Relaxed structures from a DFT study of interstitial F at the Ga core of the 30° Shockley partial in GaSb (F-43m)

They can include metastable forms and reference structures, such as a clean host or a free molecule. Learned potentials proposed many of the starting structures, and made any amorphous part.

The defect in the dipole's cell (FGa288Sb288, net moment 0.2 μB), relaxed in r2SCAN:
577
Lattice="23.1983 -21.2788 1.0439 21.9976 21.2788 -0.9209 0 0 17.3492" pbc="T T T"
Sb 13.518 10.177 -0.387
Ga 31.075 11.064 -0.305
Sb 18.605 6.635 -0.193
Sb 26.129 6.625 -0.161
Ga 21.113 7.512 -0.158
Ga 28.621 7.51 -0.222
Sb 21.086 10.167 -0.173
Sb 28.591 10.159 -0.224
Ga 16.043 11.049 -0.246
Ga 23.591 11.048 -0.167
Sb 16.072 13.715 -0.219
Ga 26.092 14.589 -0.162
Sb 23.708 3.084 -0.073
Ga 18.672 3.982 -0.118
Ga 26.197 3.973 -0.105
Sb 23.593 13.703 -0.131
Ga 18.593 14.595 -0.14
Sb 26.121 17.244 -0.083
Sb 18.659 17.256 -0.05
Ga 21.181 18.154 -0.024
Sb 21.343 -0.451 0.079
Ga 16.461 0.448 0.067
Ga 23.832 0.433 0.058
Sb 14.019 -0.485 0.162
Ga 14.038 -3.145 0.312
Ga 29.062 -3.1 0.258
Sb 34.229 -3.894 0.419
Ga 11.61 -6.825 0.504
Ga 34.214 -6.582 0.535
Sb 11.628 -4.213 0.513
Sb 9.08 -7.583 0.645
Ga 6.609 -3.129 0.775
Ga 36.78 -3.1 0.907
Sb 6.649 -0.454 0.934
Ga 4.213 0.479 1.044
Sb 44.585 -0.458 1.186
Sb 37.058 -0.446 1.318
Ga 42.108 0.45 1.253
Sb 4.564 3.119 1.295
Ga 7.12 3.984 1.364
Sb 7.18 6.646 1.473
Ga 37.354 4.081 1.583
Sb 37.364 6.715 1.644
Ga 9.717 7.496 1.69
Sb 12.363 3.04 1.836
Sb 34.842 3.313 1.751
Ga 32.364 7.558 1.81
Sb 32.345 10.199 1.835
Ga 12.256 11.089 1.756
Sb 14.811 6.632 1.867
Sb 29.886 6.641 1.937
Sb 17.313 10.173 1.936
Sb 10.366 -0.673 2.011
Ga 34.783 0.711 1.96
Ga 14.866 3.972 1.961
Ga 29.938 3.989 1.987
Sb 22.373 6.625 2.018
Ga 17.328 7.514 1.961
Ga 24.872 7.506 2.008
Sb 24.842 10.159 1.996
Ga 27.339 11.039 1.953
Ga 19.826 11.051 1.993
Sb 19.842 13.71 2.029
Sb 27.332 13.689 1.986
Ga 22.351 14.596 2.049
Sb 32.475 -0.479 2.074
Sb 19.944 3.09 2.074
Sb 27.462 3.087 2.066
Ga 22.443 3.972 2.083
Sb 22.403 17.253 2.136
Ga 24.91 18.151 2.114
Sb 25.138 -0.455 2.219
Ga 20.097 0.442 2.247
Ga 27.631 0.435 2.176
Ga 22.766 -17.265 2.342
Sb 17.612 -0.451 2.295
Ga 12.737 0.437 2.276
Sb 20.26 -18.164 2.376
Sb 22.834 -14.61 2.424
Ga 25.346 -13.727 2.436
Ga 22.834 -6.64 2.439
Sb 22.773 -3.987 2.371
Ga 17.755 -3.103 2.399
Ga 25.275 -3.107 2.375
Ga 17.861 -13.696 2.486
Sb 17.858 -11.051 2.517
Sb 25.369 -11.069 2.467
Ga 20.357 -10.172 2.469
Ga 27.885 -10.192 2.515
Sb 20.332 -7.521 2.455
Sb 27.877 -7.532 2.489
Ga 15.316 -6.661 2.539
Sb 15.274 -4.009 2.489
Sb 30.349 -3.99 2.472
Ga 32.868 -3.094 2.523
Ga 30.394 -6.652 2.572
Ga 10.338 -3.261 2.62
Sb 32.942 -11.103 2.682
Ga 12.85 -10.218 2.661
Sb 12.836 -7.577 2.696
Sb 35.477 -7.508 2.743
Ga 7.825 -6.712 2.829
Sb 7.842 -4.071 2.889
Ga 38.009 -6.666 2.984
Ga 8.107 0.454 2.994
Sb 38.064 -4.001 3.074
Ga 40.607 -3.121 3.17
Sb 3.051 -0.46 3.217
Ga 0.58 0.456 3.281
Sb 40.831 -0.457 3.399
Ga 38.362 0.454 3.514
Sb 8.43 3.069 3.518
Sb 38.521 3.124 3.729
Ga 36.119 7.556 3.843
F 34.847 0.721 3.914
Ga 10.998 3.88 3.93
Sb 10.995 6.57 3.89
Ga 33.617 4.107 3.981
Sb 33.608 6.733 3.978
Ga 13.514 7.496 4.009
Sb 13.519 10.176 3.952
Ga 31.091 11.059 4.022
Sb 18.599 6.628 4.145
Ga 28.63 7.519 4.113
Sb 28.598 10.169 4.11
Ga 16.04 11.055 4.093
Sb 16.063 13.723 4.124
Sb 16.153 3.088 4.172
Sb 31.189 3.104 4.154
Ga 18.666 3.972 4.223
Ga 26.202 3.973 4.23
Sb 26.139 6.626 4.172
Ga 21.108 7.508 4.179
Sb 21.087 10.165 4.163
Ga 23.593 11.05 4.169
Sb 23.605 13.707 4.203
Ga 18.585 14.597 4.2
Ga 26.108 14.595 4.172
Sb 26.158 17.254 4.25
Ga 31.327 0.446 4.289
Sb 23.714 3.086 4.26
Sb 18.641 17.257 4.294
Ga 21.16 18.153 4.317
Sb 21.394 -0.452 4.4
Sb 28.853 -0.456 4.388
Ga 16.294 0.445 4.434
Ga 23.878 0.436 4.375
Sb 23.997 -18.162 4.502
Ga 26.52 -17.263 4.516
Ga 21.51 -3.104 4.53
Ga 19.024 -17.265 4.565
Sb 19.083 -14.608 4.64
Sb 26.595 -14.607 4.607
Ga 21.586 -13.721 4.602
Sb 21.601 -11.065 4.635
Ga 24.109 -10.183 4.633
Sb 24.092 -7.527 4.616
Ga 26.603 -6.651 4.644
Ga 19.077 -6.645 4.627
Sb 19.019 -3.993 4.564
Sb 26.548 -3.994 4.566
Ga 29.057 -3.106 4.609
Sb 13.796 -0.48 4.554
Ga 29.121 -13.73 4.675
Sb 29.156 -11.066 4.698
Ga 16.606 -10.183 4.7
Sb 16.584 -7.535 4.692
Ga 14.012 -3.126 4.653
Sb 14.119 -11.089 4.794
Ga 31.683 -10.187 4.825
Sb 31.696 -7.509 4.769
Ga 11.547 -6.649 4.85
Sb 34.238 -3.889 4.777
Ga 34.218 -6.58 4.876
Sb 11.524 -3.981 4.865
Sb 9.073 -7.574 4.979
Ga 6.669 -3.143 5.104
Sb 6.916 -0.479 5.21
Ga 36.805 -3.119 5.257
Ga 4.417 0.453 5.334
Sb 44.501 -0.457 5.541
Ga 42.023 0.453 5.62
Sb 4.592 3.109 5.621
Sb 37.223 -0.494 5.728
Ga 7.134 3.977 5.683
Sb 7.191 6.641 5.798
Ga 34.916 0.703 5.864
Ga 37.368 4.089 5.941
Sb 37.371 6.721 5.999
Ga 9.725 7.494 6.021
Ga 12.256 11.09 6.094
Sb 12.325 3.023 6.191
Sb 34.87 3.302 6.152
Sb 14.799 6.617 6.209
Ga 32.356 7.567 6.172
Sb 32.342 10.205 6.178
Ga 14.846 3.95 6.306
Ga 29.929 3.991 6.319
Sb 29.88 6.643 6.276
Ga 17.319 7.504 6.298
Ga 24.875 7.504 6.34
Sb 17.31 10.166 6.27
Sb 24.841 10.156 6.331
Ga 19.825 11.047 6.328
Ga 27.338 11.034 6.291
Sb 27.326 13.683 6.329
Sb 19.95 3.09 6.407
Sb 27.453 3.087 6.406
Ga 22.447 3.972 6.418
Sb 22.376 6.624 6.352
Sb 19.846 13.706 6.36
Ga 22.356 14.595 6.379
Ga 24.919 18.158 6.435
Sb 32.625 -0.435 6.49
Ga 20.124 0.441 6.542
Ga 27.586 0.435 6.54
Sb 22.413 17.253 6.46
Sb 17.645 -0.456 6.565
Sb 25.106 -0.458 6.571
Sb 20.245 -18.163 6.718
Ga 22.756 -17.264 6.681
Sb 22.768 -3.989 6.713
Ga 17.757 -3.108 6.722
Ga 25.269 -3.11 6.715
Sb 22.827 -14.609 6.764
Ga 17.867 -13.693 6.828
Ga 25.339 -13.719 6.775
Sb 25.369 -11.063 6.805
Ga 20.358 -10.171 6.811
Sb 20.329 -7.52 6.8
Sb 27.883 -7.526 6.828
Ga 22.831 -6.642 6.78
Sb 15.278 -4.014 6.807
Sb 30.364 -3.976 6.814
Ga 12.574 0.424 6.774
Sb 17.859 -11.048 6.861
Ga 27.886 -10.187 6.855
Ga 15.322 -6.665 6.864
Ga 30.401 -6.641 6.911
Ga 32.885 -3.075 6.887
Sb 32.944 -11.104 7.019
Ga 12.85 -10.222 6.961
Sb 12.839 -7.583 6.959
Sb 35.474 -7.508 7.087
Ga 10.307 -3.256 7.143
Ga 7.819 -6.723 7.171
Ga 38.005 -6.665 7.338
Sb 7.819 -4.085 7.261
Sb 38.051 -4.001 7.447
Ga 40.595 -3.122 7.521
Sb 3.102 -0.451 7.473
Ga 7.938 0.479 7.497
Ga 0.625 0.457 7.554
Sb 10.292 -0.666 7.756
Sb 40.802 -0.459 7.802
Sb 8.392 3.089 7.873
Ga 38.334 0.482 7.969
Sb 38.527 3.143 8.094
Sb 10.986 6.576 8.232
Ga 36.109 7.582 8.189
Ga 10.977 3.89 8.28
Sb 33.612 6.714 8.325
Ga 13.508 7.497 8.348
Sb 13.519 10.175 8.289
Ga 33.609 4.076 8.357
Sb 28.591 10.158 8.448
Ga 16.044 11.046 8.43
Ga 31.075 11.063 8.357
Sb 16.172 3.085 8.506
Sb 31.165 3.127 8.497
Sb 18.606 6.634 8.48
Sb 26.129 6.624 8.511
Ga 21.113 7.511 8.514
Ga 28.621 7.509 8.454
Sb 21.087 10.166 8.499
Ga 23.591 11.047 8.505
Sb 16.076 13.71 8.458
Sb 23.594 13.703 8.541
Ga 18.597 14.591 8.533
Ga 26.093 14.589 8.51
Ga 31.337 0.483 8.621
Sb 23.708 3.084 8.599
Ga 18.673 3.981 8.555
Ga 26.198 3.972 8.572
Sb 18.664 17.249 8.622
Sb 26.122 17.244 8.589
Ga 21.185 18.152 8.649
Sb 21.345 -0.451 8.747
Sb 28.869 -0.453 8.708
Ga 16.461 0.448 8.739
Ga 23.834 0.432 8.723
Sb 24.007 -18.161 8.828
Ga 26.529 -17.266 8.84
Sb 14.019 -0.485 8.835
Ga 19.031 -17.26 8.914
Sb 26.6 -14.609 8.934
Ga 21.587 -13.72 8.944
Sb 19.005 -3.987 8.904
Sb 26.549 -3.992 8.902
Ga 21.498 -3.102 8.869
Ga 29.057 -3.104 8.946
Sb 19.085 -14.605 8.984
Ga 29.128 -13.74 9.006
Sb 21.605 -11.065 8.974
Sb 29.158 -11.073 9.033
Ga 16.597 -10.178 9.04
Ga 24.111 -10.182 8.973
Sb 16.569 -7.529 9.034
Sb 24.096 -7.527 8.954
Ga 19.064 -6.64 8.967
Ga 26.606 -6.648 8.981
Ga 14.038 -3.145 8.986
Sb 14.097 -11.052 9.135
Sb 31.692 -7.511 9.109
Sb 34.235 -3.894 9.13
Ga 31.682 -10.189 9.161
Ga 11.61 -6.825 9.177
Ga 34.211 -6.581 9.218
Sb 11.628 -4.213 9.186
Sb 9.08 -7.584 9.312
Ga 6.609 -3.129 9.447
Ga 36.78 -3.042 9.609
Sb 6.65 -0.454 9.604
Ga 4.215 0.48 9.713
Sb 44.61 -0.461 9.855
Ga 42.142 0.449 9.927
Sb 4.565 3.119 9.967
Ga 7.121 3.984 10.037
Sb 36.936 -0.39 10.073
Sb 7.181 6.645 10.147
Ga 37.32 4.067 10.297
Sb 37.357 6.703 10.333
Ga 9.718 7.495 10.364
Ga 12.258 11.089 10.431
Sb 12.364 3.039 10.51
Sb 34.835 3.234 10.51
Sb 14.812 6.63 10.541
Ga 32.345 7.594 10.491
Sb 32.336 10.225 10.509
Ga 14.867 3.971 10.635
Sb 29.88 6.644 10.616
Ga 17.329 7.511 10.635
Sb 17.315 10.169 10.61
Ga 27.338 11.041 10.626
Sb 10.365 -0.673 10.683
Sb 19.943 3.09 10.747
Sb 27.455 3.091 10.746
Ga 29.934 3.99 10.689
Sb 22.373 6.625 10.691
Ga 24.872 7.507 10.68
Sb 24.841 10.16 10.669
Ga 19.829 11.049 10.667
Sb 19.846 13.707 10.703
Sb 27.331 13.69 10.659
Ga 22.354 14.594 10.722
Sb 32.517 -0.439 10.821
Ga 22.442 3.972 10.756
Sb 22.407 17.25 10.809
Ga 24.913 18.15 10.787
Sb 25.115 -0.457 10.893
Ga 12.737 0.436 10.95
Ga 20.098 0.442 10.918
Ga 27.596 0.438 10.859
Ga 22.772 -17.264 11.016
Sb 22.768 -3.989 11.046
Sb 17.612 -0.45 10.967
Sb 20.27 -18.165 11.053
Sb 22.837 -14.609 11.099
Ga 25.348 -13.726 11.11
Sb 25.37 -11.069 11.143
Ga 20.354 -10.174 11.145
Sb 20.33 -7.523 11.131
Ga 22.831 -6.642 11.114
Ga 17.755 -3.102 11.073
Ga 25.268 -3.109 11.051
Ga 17.853 -13.701 11.167
Sb 17.855 -11.054 11.194
Ga 27.885 -10.191 11.19
Sb 27.877 -7.532 11.166
Ga 15.316 -6.657 11.214
Sb 15.274 -4.006 11.163
Sb 30.348 -3.984 11.154
Ga 32.855 -3.06 11.215
Ga 12.848 -10.21 11.338
Ga 30.392 -6.645 11.25
Ga 10.337 -3.26 11.293
Ga 34.807 0.716 11.328
Sb 32.943 -11.103 11.357
Sb 12.835 -7.571 11.371
Sb 35.481 -7.51 11.419
Ga 7.825 -6.711 11.498
Sb 7.841 -4.07 11.56
Ga 38.013 -6.661 11.656
Sb 38.074 -3.998 11.745
Ga 8.105 0.453 11.668
Ga 40.62 -3.128 11.842
Sb 3.062 -0.462 11.889
Ga 0.596 0.456 11.954
Sb 40.893 -0.472 12.067
Ga 38.428 0.4 12.163
Sb 8.429 3.068 12.193
Sb 38.544 3.089 12.401
Ga 36.11 7.57 12.519
Ga 10.997 3.878 12.604
Sb 10.995 6.569 12.565
Sb 13.52 10.173 12.626
Ga 33.62 4.183 12.661
Sb 33.588 6.789 12.655
Ga 13.514 7.494 12.684
Ga 31.083 11.076 12.698
Sb 16.154 3.089 12.847
Sb 31.206 3.098 12.832
Sb 18.6 6.627 12.821
Sb 26.134 6.63 12.847
Ga 28.623 7.526 12.787
Sb 21.088 10.165 12.838
Sb 28.594 10.175 12.785
Ga 23.594 11.049 12.844
Ga 16.042 11.052 12.766
Sb 16.067 13.718 12.792
Ga 26.108 14.595 12.848
Sb 23.708 3.088 12.935
Ga 18.667 3.971 12.898
Ga 26.194 3.977 12.906
Ga 21.109 7.508 12.855
Sb 23.605 13.707 12.879
Ga 18.589 14.592 12.874
Sb 26.158 17.254 12.926
Ga 31.27 0.417 12.988
Sb 18.649 17.25 12.967
Ga 21.166 18.15 12.992
Sb 21.385 -0.452 13.076
Sb 28.803 -0.455 13.067
Ga 16.296 0.445 13.109
Ga 23.864 0.438 13.052
Sb 24.003 -18.161 13.175
Ga 19.027 -17.266 13.238
Ga 26.524 -17.263 13.19
Sb 19.018 -3.992 13.239
Sb 26.54 -3.998 13.241
Ga 21.508 -3.104 13.206
Sb 13.797 -0.478 13.228
Sb 19.087 -14.61 13.314
Sb 26.598 -14.607 13.282
Ga 21.588 -13.721 13.277
Ga 29.123 -13.729 13.35
Sb 21.601 -11.065 13.31
Ga 24.108 -10.184 13.308
Sb 24.089 -7.529 13.291
Ga 26.599 -6.653 13.319
Ga 19.077 -6.643 13.302
Ga 14.012 -3.124 13.328
Ga 29.043 -3.101 13.283
Sb 29.158 -11.064 13.372
Ga 16.607 -10.177 13.374
Sb 16.584 -7.53 13.367
Sb 31.699 -7.506 13.442
Sb 34.25 -3.884 13.442
Sb 14.12 -11.078 13.469
Ga 31.684 -10.184 13.499
Ga 11.546 -6.644 13.525
Ga 34.219 -6.572 13.546
Sb 11.524 -3.977 13.54
Sb 9.069 -7.561 13.654
Ga 6.67 -3.145 13.78
Ga 34.898 0.709 13.847
Ga 36.819 -3.087 13.915
Sb 6.916 -0.48 13.887
Ga 4.417 0.452 14.013
Sb 44.529 -0.461 14.215
Sb 37.185 -0.462 14.338
Ga 42.061 0.452 14.285
Sb 4.592 3.109 14.297
Ga 7.135 3.977 14.359
Sb 7.192 6.641 14.473
Ga 37.348 4.074 14.579
Sb 34.878 3.211 14.74
Sb 37.368 6.708 14.66
Ga 9.725 7.494 14.695
Ga 32.338 7.603 14.842
Ga 12.257 11.09 14.766
Sb 12.325 3.023 14.866
Sb 14.8 6.616 14.884
Sb 29.874 6.648 14.947
Sb 17.311 10.166 14.945
Sb 32.334 10.231 14.856
Ga 14.847 3.95 14.981
Ga 29.926 3.995 14.97
Sb 22.375 6.625 15.029
Ga 17.32 7.504 14.973
Ga 24.874 7.505 15.017
Sb 24.84 10.157 15.009
Ga 19.826 11.046 15.004
Ga 27.337 11.036 14.968
Sb 19.846 13.706 15.038
Sb 27.326 13.685 15.006
Sb 32.743 -0.378 15.081
Sb 19.949 3.09 15.084
Sb 27.449 3.093 15.079
Ga 22.445 3.972 15.095
Ga 22.356 14.595 15.056
Sb 22.413 17.253 15.139
Ga 24.919 18.158 15.113
Sb 17.644 -0.455 15.242
Ga 20.122 0.442 15.221
Ga 27.554 0.44 15.213
Sb 25.084 -0.459 15.25
Sb 20.257 -18.163 15.387
Ga 22.763 -17.262 15.355
Sb 22.832 -14.607 15.437
Ga 25.343 -13.717 15.449
Sb 22.765 -3.99 15.389
Ga 17.758 -3.106 15.398
Ga 25.264 -3.11 15.39
Ga 12.574 0.424 15.45
Ga 17.861 -13.697 15.496
Sb 17.858 -11.051 15.533
Sb 25.372 -11.06 15.479
Ga 20.356 -10.173 15.485
Ga 27.889 -10.182 15.529
Sb 20.328 -7.521 15.474
Sb 27.888 -7.52 15.501
Ga 15.322 -6.661 15.539
Ga 22.829 -6.643 15.455
Sb 15.278 -4.011 15.482
Sb 30.374 -3.961 15.478
Ga 32.884 -3.016 15.519
Ga 12.848 -10.214 15.635
Sb 12.839 -7.577 15.634
Ga 30.407 -6.628 15.58
Sb 32.945 -11.104 15.692
Sb 35.477 -7.509 15.753
Ga 10.307 -3.255 15.819
Ga 7.818 -6.722 15.852
Sb 7.818 -4.084 15.939
Ga 38.008 -6.667 16.001
Sb 38.062 -4.004 16.093
Ga 40.602 -3.124 16.189
Sb 3.101 -0.451 16.155
Ga 0.623 0.456 16.239
Ga 7.937 0.478 16.174
Sb 10.292 -0.666 16.433
Sb 40.815 -0.46 16.445
Ga 38.353 0.483 16.54
Sb 8.392 3.088 16.549
Sb 38.531 3.14 16.731
Ga 36.111 7.581 16.844
Ga 33.614 4.072 16.917
Sb 10.985 6.577 16.907
Ga 10.976 3.89 16.954
Sb 33.615 6.711 16.961
Ga 13.508 7.498 17.022
Sb 31.171 3.129 17.145
Ga 31.353 0.482 17.189
Sb 16.172 3.085 17.182
Sb 28.88 -0.45 17.35
Sb 24.007 -18.162 17.506
Ga 26.529 -17.266 17.517
Ga 21.498 -3.102 17.545
Ga 19.034 -17.26 17.577
Sb 26.6 -14.609 17.61
Ga 21.588 -13.72 17.615
Sb 21.606 -11.064 17.647
Ga 24.112 -10.181 17.646
Sb 24.098 -7.525 17.628
Ga 19.064 -6.64 17.641
Sb 19.005 -3.987 17.579
Sb 26.552 -3.989 17.575
Sb 19.086 -14.605 17.651
Ga 29.128 -13.74 17.68
Sb 29.158 -11.072 17.707
Ga 16.597 -10.178 17.711
Sb 16.569 -7.529 17.707
Ga 26.608 -6.646 17.653
Sb 14.097 -11.053 17.804
Ga 31.682 -10.189 17.834
Sb 31.693 -7.51 17.777
